First-principles data

Calculations on monoclinic AlAs2Ga2InN2 (space group Pm) with r2SCAN yield an atomic volume of 17.3 Å^3/atom.

Calculations on α-O2Pt (space group P63mc) (biaxially strained by +2% in the (0001) plane) with rev-vdW-DF2 yield an atomic volume of 12.1 Å^3/atom.

Calculations on monoclinic S2SeTeW2 (space group Cm) (-0.5% uniaxial strain parallel to [001]) with r²SCAN+rVV10 yield an atomic volume of 20.7 Å^3/atom.

Calculations on Ca4Au2SbP (space group P2/m) with PET-OMat-S (machine-learned potential) yield an atomic volume of 24.9 Å^3/atom.